| Compound | System | Method | Average volume per cation [Å^3] | Mean in-plane stress (tensile positive) [GPa] |
|---|---|---|---|---|
| Hf$_{0.5}$Zr$_{0.5}$O$_{2}$:Sc (Pca2₁, 12.5% cation-site substitution, 3.12% of O sites vacant for charge balance) | on a (001) polar-phase template at 0% epitaxial strain, in its own energetically favored orientation, one Hf$_{14}$Zr$_{14}$Sc$_{4}$O$_{62}$ quasirandom configuration | r²SCAN+rVV10 | 33.44 | 0.0 |